monoclinic As3GaIn3Sb in Pm by DFT (PBEsol) -> formation energy per atom -0.2 eV/atom
orthorhombic AlAs2In2Sb in Imm2 by r²SCAN+D4 -> theoretical minimum direct band gap 0.405 eV
trigonal As3GaIn5P3 in P3m1 by r2SCAN meta-GGA -> atomic volume 26 A^3/atom
tetragonal Cd2ScGe (cadmium scandium germanide) in P4/mmm, at the lattice parameters of Mg2ScGe by DFT (PBEsol) -> mean nearest-neighbor separation 2.927 Å, avg. NN distance at the Cd site (12 neighbors) 3.000 Å
tetragonal BaCu2O2 (barium copper oxide) in I41/amd, at a pressure of 9 GPa by DFT-LDA -> theoretical band-gap energy 1.4 eV
monoclinic Ag2GaInSe2Te2 in C2, ε_biax = +3% in the (001) plane by PET-OMAD-S+D3(BJ) (machine-learned potential) -> atomic volume 28 A^3/atom
rhombohedral In2Ga5N7 (indium gallium nitride) in R3m by MACE-MPA-0+D3(BJ) (machine-learned potential) -> C44 49.76 GPa, Poisson's ratio (Hill) 0.292, Vickers hardness (empirical model) 10.70 GPa, polycrystalline longitudinal sound velocity 6.146 km/s, isotropic aggregate VS 3.333 km/s, Debye temperature derived from elastic moduli 476.1 K
TaNi2Si2 in I4/mmm by HSE06 hybrid DFT -> incompressibility 221 GPa